compound  system  method  result
an isolated pair of neutral Ti and Y atoms  lowest electronic state found  scalar-relativistic r²SCAN  highest occupied orbital energy (2 Å apart) -3.10 eV; highest occupied orbital energy (2.2 Å apart) -2.90 eV
isolated neutral Ne–Bi atom pair  lowest electronic state found  scalar-relativistic r²SCAN  highest occupied orbital energy (2 Å apart) -3.82 eV; highest occupied orbital energy (2.2 Å apart) -4.31 eV; highest occupied orbital energy (2.4 Å apart) -4.71 eV; highest occupied orbital energy (2.6 Å apart) -5.01 eV; highest occupied orbital energy (2.8 Å apart) -5.21 eV; highest occupied orbital energy (3 Å apart) -5.35 eV
isolated neutral Zn–Lu atom pair  lowest electronic state found  scalar-relativistic r²SCAN  highest occupied orbital energy (0.8 Å apart) -4.36 eV; highest occupied orbital energy (0.9 Å apart) -3.75 eV; highest occupied orbital energy (1 Å apart) -3.34 eV; highest occupied orbital energy (1.1 Å apart) -3.06 eV; highest occupied orbital energy (1.2 Å apart) -3.88 eV; highest occupied orbital energy (1.3 Å apart) -3.91 eV
isolated neutral Ar–Te atom pair  lowest electronic state found  scalar-relativistic r²SCAN  highest occupied orbital energy (1.2 Å apart) -4.36 eV; highest occupied orbital energy (1.3 Å apart) -4.39 eV; highest occupied orbital energy (1.4 Å apart) -4.47 eV; highest occupied orbital energy (1.5 Å apart) -4.56 eV; highest occupied orbital energy (1.6 Å apart) -4.67 eV; highest occupied orbital energy (1.8 Å apart) -4.87 eV